Relaxed structures from a DFT study of these cases:
- a regular C-C bond with added Cl near the interface of SiO2 on the polar faces of 4H-SiC (model 4)
- a regular C-C bond near the interface of SiO2 on the polar faces of 4H-SiC (model 4)

They can include metastable forms and reference structures, such as a clean host or a free molecule. Learned potentials proposed many of the starting structures, and made any amorphous part.

A periodic cell (C92ClH8O62Si118, charge -3), relaxed in r2SCAN:
281
Lattice="11.0972 0 0 -0.4268 11.089 0 -0.2095 -0.4619 25.8273" pbc="T T T"
C 8.891 4.115 0.64
C 10.218 9.207 0.552
C 1.653 0.386 0.707
C 9.743 1.119 0.714
C 6.719 1.912 0.685
C 0.769 3.323 0.703
C 7.185 9.96 0.684
C 4.186 10.656 0.728
C 3.775 2.568 0.827
C 5.926 4.71 0.812
C 2.951 5.528 0.772
C -0.039 6.274 0.759
C 8.049 7.028 0.793
C 5.076 7.731 0.821
C 2.187 8.55 0.751
Si 6.323 0.142 1.265
Si 8.457 2.365 1.312
Si 1.684 6.782 1.315
Si 9.774 7.514 1.321
Si 0.814 9.736 1.317
Si 8.924 10.456 1.269
Si 3.357 0.834 1.383
Si 0.355 1.601 1.351
Si 2.486 3.812 1.364
Si 10.601 4.564 1.35
Si 7.632 5.298 1.38
Si 4.648 6.002 1.372
Si 6.775 8.238 1.392
Si 5.451 3.051 1.526
Si 3.842 8.964 1.514
C 6.346 0.124 3.189
C 0.366 1.599 3.228
C 8.476 2.343 3.212
C 10.607 4.548 3.232
C 1.665 6.781 3.22
C 9.771 7.521 3.219
C 0.803 9.719 3.208
C 8.915 10.456 3.174
C 3.356 0.84 3.263
C 2.496 3.806 3.252
C 7.63 5.285 3.258
C 4.652 6.013 3.263
C 6.779 8.254 3.264
C 3.815 8.982 3.343
C 5.482 3.056 3.352
Si 7.205 9.987 3.847
Si 1.635 0.358 3.878
Si 9.754 1.089 3.851
Si 6.783 1.818 3.896
Si 3.759 2.567 3.921
Si 0.79 3.32 3.879
Si 8.908 4.055 3.875
Si 5.926 4.8 3.92
Si 2.929 5.533 3.878
Si -0.045 6.278 3.859
Si 8.059 7.017 3.882
Si 5.09 7.734 3.925
Si 2.079 8.491 3.882
Si 10.188 9.247 3.857
Si 4.233 10.724 3.901
C 9.749 1.097 5.741
C -0.06 6.273 5.741
C 10.175 9.234 5.74
C 7.193 9.974 5.745
C 1.647 0.356 5.758
C 6.773 1.826 5.772
C 3.768 2.573 5.786
C 0.78 3.31 5.761
C 8.9 4.051 5.758
C 5.923 4.79 5.787
C 2.929 5.533 5.761
C 8.051 7.012 5.756
C 5.062 7.75 5.79
C 2.062 8.492 5.763
C 4.218 10.718 5.777
Si 8.05 0.6 6.393
Si 5.059 1.349 6.42
Si 2.064 2.082 6.403
Si 10.172 2.815 6.401
Si 7.197 3.552 6.413
Si 4.207 4.295 6.402
Si 1.213 5.039 6.377
Si 9.328 5.783 6.387
Si 6.343 6.52 6.396
Si 3.348 7.258 6.401
Si 0.348 7.999 6.39
Si 8.472 8.736 6.383
Si 5.488 9.479 6.412
Si 2.501 10.219 6.4
Si 10.603 10.957 6.371
C 11.02 -0.128 8.266
C 8.038 0.595 8.286
C 5.052 1.337 8.315
C 2.061 2.092 8.293
C 10.164 2.813 8.299
C 7.189 3.553 8.301
C 4.199 4.29 8.282
C 1.204 5.032 8.266
C 9.31 5.77 8.277
C 6.322 6.521 8.278
C 3.337 7.246 8.288
C 0.347 7.997 8.279
C 8.453 8.742 8.272
C 5.473 9.48 8.31
C 2.489 10.214 8.288
Si 1.633 0.366 8.898
Si 9.736 1.083 8.932
Si 6.767 1.825 8.936
Si 3.777 2.572 8.941
Si 0.772 3.317 8.923
Si 8.893 4.05 8.937
Si 5.904 4.793 8.908
Si 2.915 5.508 8.901
Si -0.076 6.261 8.89
Si 8.027 7.013 8.89
Si 5.043 7.75 8.923
Si 2.061 8.485 8.903
Si 10.16 9.242 8.89
Si 7.186 9.971 8.936
Si 4.189 10.705 8.95
C 1.637 0.373 10.764
C 9.729 1.078 10.83
C 6.783 1.818 10.809
C 3.799 2.572 10.833
C 0.766 3.32 10.818
C 8.899 4.056 10.838
C 5.907 4.806 10.769
C 2.917 5.486 10.775
C -0.067 6.258 10.762
C 8.027 7.019 10.754
C 5.038 7.753 10.817
C 2.065 8.475 10.779
C 10.164 9.25 10.764
C 7.184 9.976 10.836
C 4.188 10.699 10.862
Si 9.75 7.51 11.325
Si 0.337 1.581 11.41
Si 7.604 5.299 11.42
Si 4.614 6.008 11.403
Si 1.651 6.728 11.377
Si 6.758 8.25 11.428
Si 0.785 9.73 11.359
Si 6.334 0.126 11.489
Si 3.329 0.866 11.453
Si 8.472 2.33 11.499
Si 5.553 3.083 11.47
Si 2.489 3.756 11.452
Si 10.599 4.569 11.493
Si 3.746 8.965 11.488
Si 8.886 10.441 11.51
C 9.762 7.515 13.141
C 5.823 3.171 13.235
C 1.696 6.66 13.22
C 0.799 9.73 13.196
C 0.313 1.563 13.269
C 7.631 5.374 13.295
C 4.6 6.006 13.279
C 6.766 8.257 13.323
C 6.322 0.156 13.399
C 3.231 0.917 13.377
C 8.547 2.341 13.421
C 2.44 3.62 13.38
C 3.728 8.971 13.436
C 10.593 4.611 13.471
C 8.886 10.399 13.513
H 4.334 2.714 13.619
Si 8.126 7.064 13.816
Si 1.557 0.315 13.87
C 3.319 2.406 13.883
Si 5.926 4.821 13.865
Si 2.927 5.409 13.899
Si 5.071 7.707 13.918
Si 9.76 1.067 13.99
Si 6.823 1.911 13.992
Si 0.704 3.269 13.961
Si 8.85 4.136 14.001
Si -0.009 6.463 13.951
Si 1.89 8.395 13.962
Si 10.324 9.08 13.963
Si 4.151 10.753 13.974
Si 7.11 9.957 14.051
C 0.358 7.988 15.172
O 8.43 7.038 15.446
O 1.349 0.359 15.519
O 5.743 4.955 15.509
O 2.833 5.444 15.542
O 5.353 7.544 15.549
O 9.954 1.113 15.648
O 0.648 3.005 15.607
O 8.622 4.392 15.645
O 4.203 10.566 15.613
O 6.979 1.963 15.651
Cl 3.555 2.403 15.684
O 6.769 9.904 15.704
Si 0.358 1.491 16.157
H 0.358 8.049 16.251
Si 8.468 5.789 16.476
Si 5.645 6.244 16.488
Si 5.433 10.226 16.598
Si 2.932 5.532 17.138
Si 6.736 1.879 17.227
O 7.07 6.077 17.315
O 9.794 5.781 17.41
O 6.137 0.422 17.545
O 4.35 6.286 17.48
O 1.478 6.155 17.557
O 5.664 2.999 17.689
O 0.514 1.451 17.752
O 4.912 9.199 17.778
O 3.207 4.196 18.027
O 8.044 1.94 18.225
Si -0.004 6.241 18.224
O -0.343 7.788 18.607
Si 4.515 3.503 18.697
Si 0.247 0.903 19.23
O 10.509 10.406 19.194
Si 4.602 9.643 19.308
O 3.93 -0.267 19.455
O 3.836 2.284 19.469
O 0.081 5.267 19.545
Si -0.001 8.972 19.646
O 10.139 1.807 19.848
Si 8.514 1.964 19.782
O 5.369 4.385 19.779
O 1.602 9.023 19.78
O 5.969 10.06 20.009
O 1.617 0.993 20.094
Si 3.235 0.994 20.172
O 2.301 6.488 20.237
O 4.061 8.396 20.207
O 7.917 3.377 20.365
Si 2.562 8.041 20.635
Si 1.127 5.475 20.744
O 8.004 0.767 20.77
Si 6.455 3.895 20.885
O 8.252 9.257 20.931
O -0.501 8.517 21.121
Si 7.086 10.354 21.094
O 1.845 4.168 21.386
O 5.83 2.589 21.602
O 3.662 1.093 21.747
O 8.608 6.75 21.738
Si 9.168 8.268 21.812
O 6.589 5.124 21.92
O 0.435 6.193 22.02
O 2.176 8.221 22.214
Si 4.59 2.16 22.524
O 6.565 10.074 22.602
Si 7.528 6.108 22.775
O 3.803 3.512 22.946
Si 2.458 4.373 22.896
Si 1.415 7.036 23.041
O 2.634 5.951 23.301
O 6.653 7.379 23.369
O 9.188 8.581 23.412
Si 6.256 8.947 23.736
O 5.217 1.537 23.885
O 8.285 5.183 23.905
O 4.647 9.034 23.926
O 7.653 2.562 24.038
O 2.977 -0.347 24.132
O 1.011 1.428 24.101
O 10.126 3.231 24.084
O 1.466 3.922 24.056
O -0.007 10.056 24.07
O 0.324 7.465 24.157
Si 10.379 8.683 24.53
Si 8.667 3.723 24.593
Si 1.484 0 24.689
Si 0.481 2.838 24.695
Si 6.28 2.277 24.872
Si 3.473 9.619 24.869
O 7.047 9.468 25.044
O 5.745 3.836 25.212
O 2.461 8.318 25.163
H 9.532 0.669 25.442
H 2.779 5.078 25.51
H -0.256 5.796 25.492
H 7.803 6.571 25.531
H 3.631 2.117 25.561
H 4.807 7.273 25.557

A periodic cell (C92ClH8O62Si118, charge -2, net moment 1 μB), relaxed in r2SCAN:
281
Lattice="11.0972 0 0 -0.4268 11.089 0 -0.2095 -0.4619 25.8273" pbc="T T T"
C 8.889 4.113 0.644
C 10.217 9.206 0.553
C 1.65 0.385 0.708
C 9.741 1.117 0.716
C 6.717 1.911 0.686
C 0.767 3.322 0.705
C 7.181 9.958 0.686
C 4.184 10.657 0.733
C 3.773 2.567 0.827
C 5.924 4.709 0.812
C 2.949 5.526 0.774
C -0.041 6.271 0.759
C 8.048 7.026 0.792
C 5.074 7.73 0.823
C 2.186 8.551 0.756
Si 6.319 0.143 1.263
Si 0.354 1.6 1.348
Si 8.454 2.364 1.308
Si 10.599 4.562 1.348
Si 1.683 6.78 1.311
Si 9.772 7.512 1.317
Si 0.81 9.737 1.315
Si 8.922 10.453 1.265
Si 3.354 0.834 1.381
Si 2.483 3.81 1.361
Si 7.63 5.297 1.378
Si 4.646 6 1.369
Si 6.773 8.234 1.388
Si 5.448 3.05 1.523
Si 3.842 8.963 1.515
C 6.347 0.123 3.192
C 0.365 1.595 3.23
C 8.473 2.342 3.212
C 10.605 4.548 3.234
C 1.664 6.781 3.219
C 9.768 7.518 3.217
C 0.8 9.718 3.211
C 8.913 10.454 3.176
C 3.355 0.839 3.264
C 2.493 3.806 3.253
C 7.627 5.285 3.26
C 4.653 6.012 3.263
C 6.777 8.251 3.264
C 3.812 8.981 3.345
C 5.479 3.054 3.35
Si 9.752 1.092 3.846
Si 7.203 9.982 3.847
Si 1.638 0.357 3.874
Si 6.781 1.821 3.893
Si 3.758 2.566 3.918
Si 0.787 3.318 3.876
Si 8.905 4.054 3.875
Si 5.925 4.797 3.917
Si 2.93 5.533 3.874
Si -0.049 6.28 3.855
Si 8.059 7.017 3.878
Si 5.088 7.734 3.921
Si 2.077 8.49 3.884
Si 10.186 9.24 3.854
Si 4.231 10.722 3.9
C 9.749 1.097 5.738
C -0.06 6.273 5.74
C 10.177 9.235 5.739
C 7.194 9.975 5.743
C 1.646 0.357 5.756
C 6.774 1.828 5.772
C 3.769 2.572 5.785
C 0.782 3.311 5.758
C 8.901 4.05 5.758
C 5.922 4.791 5.785
C 2.928 5.533 5.757
C 8.052 7.012 5.756
C 5.065 7.749 5.788
C 2.065 8.493 5.763
C 4.219 10.718 5.777
Si 8.051 0.601 6.395
Si 5.061 1.348 6.421
Si 2.065 2.084 6.403
Si 10.174 2.815 6.399
Si 7.199 3.554 6.412
Si 4.207 4.296 6.401
Si 1.215 5.038 6.378
Si 9.329 5.78 6.386
Si 6.344 6.52 6.399
Si 3.351 7.257 6.399
Si 0.352 7.999 6.386
Si 8.472 8.739 6.381
Si 5.491 9.48 6.41
Si 2.503 10.22 6.398
Si 10.603 10.959 6.373
C 11.025 -0.125 8.265
C 8.043 0.597 8.286
C 5.057 1.339 8.315
C 2.066 2.094 8.292
C 10.169 2.813 8.299
C 7.194 3.555 8.301
C 4.204 4.291 8.281
C 1.209 5.033 8.265
C 9.316 5.771 8.276
C 6.326 6.522 8.278
C 3.343 7.248 8.286
C 0.351 7.999 8.276
C 8.458 8.744 8.27
C 5.48 9.481 8.31
C 2.495 10.217 8.286
Si 1.638 0.369 8.895
Si 9.739 1.085 8.933
Si 6.772 1.827 8.936
Si 3.781 2.575 8.94
Si 0.776 3.319 8.923
Si 8.898 4.051 8.937
Si 5.908 4.795 8.907
Si 2.92 5.509 8.899
Si -0.071 6.262 8.888
Si 8.03 7.014 8.888
Si 5.048 7.752 8.924
Si 2.067 8.486 8.899
Si 10.164 9.244 8.886
Si 7.191 9.973 8.936
Si 4.196 10.706 8.951
C 1.64 0.377 10.759
C 9.73 1.079 10.832
C 6.786 1.82 10.807
C 3.802 2.574 10.831
C 0.768 3.322 10.817
C 8.902 4.058 10.838
C 5.909 4.808 10.767
C 2.919 5.488 10.772
C -0.064 6.26 10.759
C 8.027 7.02 10.751
C 5.04 7.755 10.817
C 2.066 8.477 10.774
C 10.166 9.251 10.758
C 7.187 9.977 10.838
C 4.19 10.7 10.862
Si 9.749 7.511 11.319
Si 0.787 9.736 11.349
Si 0.339 1.584 11.412
Si 7.604 5.3 11.42
Si 4.616 6.009 11.404
Si 1.654 6.73 11.369
Si 6.76 8.251 11.43
Si 6.335 0.129 11.49
Si 3.332 0.869 11.454
Si 8.472 2.335 11.5
Si 5.556 3.085 11.471
Si 2.492 3.758 11.452
Si 10.601 4.574 11.491
Si 3.745 8.966 11.485
Si 8.892 10.438 11.508
C 9.762 7.518 13.132
C 5.827 3.172 13.234
C 1.698 6.663 13.213
C 0.798 9.736 13.185
C 0.316 1.567 13.269
C 7.632 5.375 13.294
C 4.6 6.006 13.277
C 6.766 8.257 13.325
C 6.326 0.155 13.398
C 3.233 0.92 13.376
C 8.551 2.341 13.421
C 2.442 3.625 13.379
C 3.72 8.97 13.442
C 10.596 4.62 13.479
C 8.894 10.395 13.525
H 4.336 2.717 13.614
Si 8.126 7.063 13.818
Si 1.56 0.321 13.871
C 3.322 2.41 13.883
Si 5.926 4.821 13.868
Si 2.929 5.411 13.903
Si -0.009 6.467 13.932
Si 5.071 7.705 13.923
Si 1.889 8.4 13.933
Si 10.325 9.083 13.942
Si 9.764 1.07 13.997
Si 6.824 1.912 13.997
Si 0.709 3.272 13.968
Si 8.848 4.137 14.005
Si 4.153 10.757 13.979
Si 7.109 9.955 14.06
C 0.36 7.998 15.16
O 8.449 7.037 15.442
O 1.348 0.354 15.516
O 5.74 4.956 15.509
O 2.828 5.455 15.542
O 5.354 7.543 15.549
O 0.654 3.002 15.609
O 8.618 4.392 15.644
O 4.205 10.566 15.614
O 9.958 1.115 15.651
O 6.981 1.962 15.652
Cl 3.557 2.406 15.678
O 6.766 9.902 15.708
Si 0.363 1.49 16.166
H 0.365 8.054 16.24
Si 8.472 5.789 16.479
Si 5.644 6.243 16.492
Si 5.431 10.226 16.607
Si 2.93 5.531 17.143
Si 6.736 1.881 17.232
O 7.073 6.081 17.31
O 9.802 5.778 17.401
O 6.137 0.423 17.547
O 4.349 6.286 17.48
O 1.476 6.156 17.556
O 5.657 2.998 17.684
O 0.521 1.447 17.756
O 4.909 9.199 17.781
O 3.206 4.192 18.022
O 8.043 1.944 18.227
Si -0.004 6.24 18.229
O -0.346 7.787 18.605
Si 4.513 3.5 18.699
Si 0.245 0.9 19.236
O 10.506 10.404 19.194
Si 4.598 9.639 19.315
O 3.927 -0.269 19.457
O 3.831 2.281 19.47
O 0.077 5.262 19.546
Si -0.005 8.97 19.648
O 10.137 1.807 19.848
Si 8.512 1.965 19.785
O 5.368 4.382 19.778
O 1.598 9.021 19.782
O 5.965 10.056 20.014
O 1.613 0.99 20.1
Si 3.232 0.991 20.175
O 2.293 6.485 20.241
O 4.056 8.391 20.211
O 7.916 3.379 20.368
Si 2.556 8.038 20.638
Si 1.12 5.47 20.747
O 8 0.767 20.772
Si 6.454 3.893 20.886
O 8.249 9.258 20.936
O -0.506 8.51 21.121
Si 7.082 10.354 21.097
O 1.839 4.164 21.391
O 5.83 2.586 21.603
O 8.601 6.747 21.741
O 3.659 1.092 21.75
Si 9.163 8.264 21.812
O 6.582 5.121 21.926
O 0.424 6.186 22.023
O 2.168 8.219 22.218
Si 4.588 2.16 22.522
O 6.563 10.073 22.609
Si 7.522 6.107 22.776
O 3.804 3.514 22.948
Si 2.458 4.372 22.897
Si 1.406 7.03 23.037
O 2.627 5.951 23.305
O 6.651 7.377 23.379
O 9.185 8.575 23.415
Si 6.255 8.946 23.739
O 5.212 1.537 23.888
O 8.279 5.183 23.912
O 4.646 9.029 23.938
O 7.655 2.558 24.043
O 2.976 -0.349 24.136
O 1.006 1.426 24.105
O 10.127 3.237 24.088
O 1.473 3.919 24.065
O -0.009 10.055 24.072
O 0.326 7.463 24.163
Si 10.378 8.68 24.525
Si 8.666 3.724 24.591
Si 1.481 -0.001 24.686
Si 0.481 2.838 24.693
Si 6.278 2.275 24.868
Si 3.472 9.619 24.873
O 7.043 9.469 25.051
O 5.744 3.835 25.215
O 2.456 8.321 25.181
H 9.533 0.666 25.443
H 2.777 5.075 25.511
H -0.256 5.793 25.492
H 7.801 6.568 25.53
H 3.629 2.116 25.562
H 4.804 7.272 25.558

A periodic cell (C92ClH8O62Si118, charge -1), relaxed in r2SCAN:
281
Lattice="11.0972 0 0 -0.4268 11.089 0 -0.2095 -0.4619 25.8273" pbc="T T T"
C 8.887 4.109 0.649
C 10.214 9.205 0.553
C 1.647 0.384 0.708
C 9.738 1.113 0.717
C 6.713 1.909 0.686
C 0.764 3.32 0.708
C 7.177 9.956 0.689
C 4.181 10.656 0.739
C 3.769 2.566 0.827
C 5.921 4.708 0.81
C 2.946 5.524 0.776
C -0.043 6.269 0.758
C 8.045 7.024 0.79
C 5.07 7.727 0.823
C 2.183 8.551 0.762
Si 6.315 0.144 1.26
Si 0.352 1.599 1.343
Si 8.451 2.362 1.301
Si 10.596 4.559 1.343
Si 1.68 6.778 1.305
Si 9.77 7.511 1.308
Si 0.805 9.738 1.311
Si 8.92 10.45 1.261
Si 3.35 0.833 1.377
Si 2.48 3.808 1.357
Si 7.627 5.295 1.374
Si 4.644 5.998 1.364
Si 6.769 8.229 1.383
Si 5.445 3.048 1.517
Si 3.841 8.962 1.514
C 6.347 0.121 3.194
C 0.363 1.59 3.23
C 8.469 2.34 3.21
C 10.603 4.548 3.234
C 1.662 6.781 3.217
C 9.764 7.515 3.213
C 0.795 9.717 3.212
C 8.911 10.453 3.18
C 3.354 0.839 3.263
C 5.475 3.052 3.347
C 2.489 3.804 3.254
C 7.623 5.285 3.26
C 4.654 6.01 3.263
C 6.773 8.248 3.263
C 3.808 8.979 3.345
Si 9.749 1.096 3.84
Si -0.054 6.282 3.849
Si 10.183 9.23 3.849
Si 7.199 9.977 3.847
Si 1.642 0.355 3.869
Si 6.777 1.825 3.888
Si 3.758 2.565 3.914
Si 0.783 3.316 3.873
Si 8.902 4.053 3.874
Si 5.922 4.791 3.913
Si 2.931 5.533 3.869
Si 8.061 7.016 3.872
Si 5.082 7.735 3.916
Si 2.075 8.49 3.885
Si 4.227 10.719 3.898
C 9.748 1.096 5.733
C -0.061 6.274 5.738
C 10.18 9.234 5.736
C 7.194 9.976 5.739
C 1.643 0.358 5.753
C 6.774 1.829 5.771
C 3.771 2.57 5.783
C 0.783 3.311 5.754
C 8.902 4.048 5.756
C 5.92 4.792 5.782
C 2.926 5.533 5.752
C 8.053 7.012 5.753
C 5.068 7.748 5.784
C 2.069 8.492 5.763
C 4.218 10.718 5.775
Si 8.052 0.6 6.399
Si 5.063 1.345 6.423
Si 2.065 2.087 6.406
Si 10.176 2.816 6.398
Si 7.201 3.556 6.41
Si 4.205 4.297 6.401
Si 1.216 5.037 6.381
Si 9.329 5.775 6.386
Si 6.344 6.519 6.407
Si 3.353 7.254 6.399
Si 0.359 8 6.385
Si 8.471 8.743 6.38
Si 5.493 9.481 6.41
Si 2.504 10.22 6.397
Si 10.602 10.96 6.38
C -0.067 -0.123 8.265
C 8.049 0.599 8.284
C 5.063 1.342 8.313
C 2.071 2.096 8.29
C 10.174 2.813 8.295
C 7.199 3.557 8.297
C 4.209 4.292 8.278
C 1.214 5.034 8.263
C 9.321 5.774 8.273
C 6.332 6.524 8.278
C 3.35 7.249 8.283
C 0.355 8 8.273
C 8.463 8.745 8.266
C 5.486 9.482 8.306
C 2.502 10.219 8.283
Si 1.644 0.371 8.896
Si 9.742 1.087 8.935
Si 6.778 1.829 8.938
Si 3.785 2.577 8.942
Si 0.781 3.321 8.925
Si 8.903 4.052 8.937
Si 5.912 4.797 8.909
Si 2.925 5.511 8.9
Si -0.065 6.262 8.889
Si 8.034 7.015 8.889
Si 5.053 7.754 8.927
Si 2.072 8.487 8.898
Si 10.169 9.246 8.886
Si 7.196 9.976 8.938
Si 4.202 10.707 8.953
C 8.03 7.022 10.748
C 1.643 0.379 10.756
C 9.732 1.081 10.831
C 6.789 1.822 10.805
C 3.804 2.576 10.829
C 0.771 3.324 10.814
C 8.904 4.06 10.834
C 5.911 4.809 10.765
C 2.922 5.49 10.769
C -0.062 6.262 10.756
C 5.043 7.756 10.815
C 2.068 8.479 10.769
C 10.169 9.252 10.754
C 7.19 9.979 10.835
C 4.192 10.701 10.859
Si 9.751 7.512 11.319
Si 0.79 9.738 11.348
Si 0.342 1.586 11.413
Si 7.606 5.301 11.421
Si 4.618 6.01 11.406
Si 1.657 6.732 11.368
Si 6.763 8.253 11.432
Si 6.337 0.131 11.49
Si 3.335 0.871 11.456
Si 8.474 2.338 11.501
Si 5.56 3.087 11.473
Si 2.495 3.76 11.454
Si 10.603 4.576 11.491
Si 3.746 8.968 11.485
Si 8.896 10.438 11.509
C 9.764 7.52 13.129
C 5.832 3.174 13.232
C 1.7 6.665 13.21
C 0.8 9.738 13.18
C 0.318 1.569 13.266
C 7.634 5.377 13.291
C 4.601 6.007 13.275
C 6.768 8.259 13.323
C 6.33 0.156 13.395
C 3.236 0.922 13.374
C 8.553 2.342 13.418
C 2.444 3.628 13.377
C 3.72 8.971 13.441
C 10.599 4.623 13.478
C 8.898 10.395 13.524
H 4.339 2.719 13.614
Si 8.127 7.064 13.819
Si 1.562 0.324 13.872
C 3.326 2.412 13.883
Si 5.928 4.823 13.87
Si 2.932 5.412 13.906
Si -0.007 6.47 13.927
Si 5.073 7.705 13.926
Si 1.89 8.403 13.925
Si 10.328 9.085 13.937
Si 9.768 1.072 13.998
Si 6.828 1.914 14.001
Si 0.712 3.273 13.97
Si 8.85 4.139 14.007
Si 4.156 10.758 13.982
Si 7.111 9.956 14.063
C 0.363 8.002 15.155
O 8.456 7.038 15.439
O 1.345 0.353 15.513
O 5.741 4.958 15.507
O 2.827 5.46 15.542
O 5.357 7.543 15.548
O 9.958 1.116 15.648
O 0.654 3.001 15.608
O 8.619 4.394 15.641
O 4.21 10.564 15.613
O 6.985 1.964 15.652
Cl 3.554 2.407 15.676
O 6.769 9.901 15.706
Si 0.362 1.49 16.17
H 0.371 8.055 16.236
Si 8.475 5.79 16.48
Si 5.646 6.243 16.495
Si 5.436 10.226 16.612
Si 2.93 5.533 17.147
Si 6.738 1.884 17.235
O 7.076 6.083 17.307
O 9.809 5.779 17.394
O 6.141 0.424 17.545
O 4.35 6.288 17.479
O 1.478 6.161 17.556
O 5.654 2.999 17.681
O 0.518 1.444 17.758
O 4.916 9.199 17.785
O 3.207 4.192 18.022
O 8.041 1.948 18.232
Si -0.002 6.242 18.231
O -0.348 7.789 18.605
Si 4.513 3.499 18.702
Si 0.241 0.9 19.24
O 10.5 10.405 19.199
Si 4.593 9.641 19.317
O 3.919 -0.27 19.447
O 3.832 2.283 19.476
O 0.076 5.261 19.544
Si -0.009 8.971 19.649
Si 8.512 1.967 19.791
O 5.369 4.381 19.78
O 1.592 9.021 19.788
O 10.136 1.811 19.851
O 5.952 10.069 20.028
O 1.611 0.992 20.102
Si 3.229 0.989 20.172
O 2.289 6.485 20.248
O 4.052 8.393 20.213
O 7.915 3.379 20.377
Si 2.553 8.039 20.64
Si 1.116 5.467 20.747
O 8.003 0.767 20.779
Si 6.451 3.892 20.89
O 8.236 9.252 20.939
O -0.513 8.508 21.123
Si 7.078 10.358 21.102
O 1.835 4.162 21.395
O 5.827 2.586 21.61
O 3.657 1.084 21.75
O 8.595 6.742 21.745
Si 9.155 8.261 21.809
O 6.575 5.116 21.936
O 0.417 6.181 22.025
O 2.165 8.218 22.223
Si 4.581 2.155 22.52
O 6.565 10.074 22.62
Si 7.517 6.104 22.779
Si 2.456 4.371 22.898
O 3.796 3.505 22.958
Si 1.401 7.025 23.032
O 2.623 5.95 23.311
O 6.652 7.375 23.393
O 9.18 8.571 23.416
Si 6.257 8.944 23.743
O 5.205 1.532 23.89
O 8.274 5.182 23.921
O 7.654 2.553 24.049
O 4.648 9.024 23.952
O 2.975 -0.353 24.14
O 1.01 1.428 24.108
O 10.124 3.233 24.095
O 1.47 3.924 24.073
O -0.015 10.056 24.074
O 0.329 7.464 24.169
Si 10.376 8.678 24.517
Si 8.662 3.723 24.589
Si 1.48 -0.002 24.681
Si 0.481 2.839 24.69
Si 6.273 2.272 24.862
Si 3.471 9.617 24.875
O 7.044 9.467 25.061
O 5.741 3.832 25.217
O 2.454 8.322 25.198
H 9.533 0.662 25.444
H 2.774 5.071 25.513
H -0.256 5.79 25.49
H 7.795 6.563 25.528
H 3.624 2.116 25.561
H 4.802 7.27 25.558
